1. V₆CrMn (space group Amm2): r²SCAN V 3d PDOS per atom integrated over occupied states 4.0, V 3d-band center vs. EF (occupied states) -1.58 eV, Cr 3d PDOS per atom integrated over occupied states 5.2, Cr 3d-band center vs. EF (occupied states) -1.64 eV, Mn 3d PDOS per atom integrated over occupied states 5.9, Mn 3d-band center vs. EF (occupied states) -2.03 eV
2. NaTiSn(PO₄)₃ (space group R3c): r²SCAN Ti 3d PDOS per atom integrated over occupied states 1.9, centre of gravity of the occupied Ti 3d states with respect to the top of the valence band -3.99 eV, Sn 5s PDOS per atom integrated over occupied states 0.5, centre of gravity of the occupied Sn 5s states with respect to the top of the valence band -8.77 eV, Sn 5p PDOS per atom integrated over occupied states 0.9, centre of gravity of the occupied Sn 5p states with respect to the top of the valence band -6.07 eV